Ca$_4$ZnO$_5$ (I4, no. 79)
functional: HSE06
calculated VBM–CBM gap: 4.9 eV